Q: What does PBEsol on HSE06 geometries give for a Si vacancy (charge -1; spin moment 1 μB; 2.1 Å into the Si from the interface; nearest its centre are Si at 1.5 Å, Si at 2.1 Å and Si at 2.1 Å) in a stack of SiO2/Si(001) under 1.5% biaxial compressive strain (remark: atoms' shifts narrowly missed their lab check; one small model of the interface)?
A: The defect-induced initial-state Si 2p binding-energy shift for one atom 4.0 Å from the defect center (3rd highest value among 3 site types at that distance) is -0.44 eV, the defect-induced Si 2p XPS binding energy shift in the initial-state approximation for an atom located 4.0 Å from the center of the defect, ranked 2nd of the 3 types there in descending order of value is -0.24 eV, the initial-state Si 2p core-electron binding energy shift (ΔCEBE) induced by the defect on one atom lying 4.0 Å from its centre, the highest in value of 3 classes at that radius is -0.17 eV and the defect-induced Si 2p BE shift in the initial-state approximation (one atom, 4.1 Å from the defect center) is -0.45 eV.

Q: What does PBEsol on HSE06 geometries give for an O vacancy (charge 0; 1.9 Å into the amorphous SiO2 from the interface; nearest its centre are Si at 1.4 Å, Si at 1.4 Å and O at 2.4 Å) in a stack of (001)-oriented monoclinic HfO2 on amorphous SiO2 (remark: atoms' shifts narrowly missed their lab check; one small model of the interface)?
A: The defect-induced Si 2p BE shift in the initial-state approximation (one atom, 3.7 Å from the defect center) is 0.03 eV, the defect-induced Si 2p BE shift in the initial-state approximation (one atom, 3.8 Å from the defect center) is 0.12 eV, the defect-induced Si 2p BE shift in the initial-state approximation (one atom, 3.9 Å from the defect center) is 0.12 eV and the defect-induced O 1s BE shift in the initial-state approximation (one atom, 4.1 Å from the defect center) is 0.02 eV.

Task: estimate the PBEsol on HSE06 geometries result for an N vacancy (charge -1; 3.7 Å into the amorphous Si3N4 from the interface at the N face (000-1) of Al0.25Ga0.75N; nearest its centre are Si at 1.1 Å, Si at 2.2 Å and Si at 2.4 Å) in a stack of Al0.25Ga0.75N/Si3N4 heterostructure formed on the polar surfaces of Al0.25Ga0.75N (remark: atoms' shifts narrowly missed their lab check; one small model of the interface).
Answer: defect-induced Si 2p BE shift in the initial-state approximation (one atom, 1.1 Å from the defect center) -1.24 eV, defect-induced Si 2p BE shift in the initial-state approximation (one atom, 2.2 Å from the defect center) -1.40 eV, defect-induced Si 2p BE shift in the initial-state approximation (one atom, 2.4 Å from the defect center) -1.51 eV, defect-induced N 1s BE shift in the initial-state approximation (one atom, 2.6 Å from the defect center) -0.04 eV, initial-state N 1s core-electron binding energy shift (ΔCEBE) induced by the defect on one atom lying 2.7 Å from its centre, the lower in value of 2 classes at that radius -0.29 eV and defect-induced N 1s BE shift without final-state effects (one atom 2.7 Å from the defect center, higher signed value of the 2 site types there) 0.08 eV

Task: estimate the PBEsol on HSE06 geometries result for an O vacancy (charge +2; 2.6 Å into the amorphous SiO2 from the SiO2/HfO2 interface nearest the channel's lower face; nearest its centre are Hf at 2.3 Å, O at 2.6 Å and O at 2.6 Å) in a stack of HfO2/SiO2 on a (001)-oriented silicon substrate (remark: atoms' shifts narrowly missed their lab check; one small model of the interface; includes a wider rearrangement of the stack; atoms move off their sites).
Answer: defect-induced Si 2p BE shift in the initial-state approximation (one atom, 3.1 Å from the defect center) 1.65 eV, initial-state O 1s core-electron binding energy shift (ΔCEBE) induced by the defect on one atom lying 3.2 Å from its centre, the lower in value of 2 classes at that radius 0.32 eV, defect-induced O 1s BE shift without final-state effects (one atom 3.2 Å from the defect center, higher signed value of the 2 site types there) 1.19 eV, defect-induced Hf 4f BE shift in the initial-state approximation (one atom, 3.3 Å from the defect center) 0.48 eV, defect-induced O 1s BE shift in the initial-state approximation (one atom, 3.4 Å from the defect center) 1.20 eV and defect-induced Si 2p BE shift in the initial-state approximation (one atom, 3.7 Å from the defect center) 0.58 eV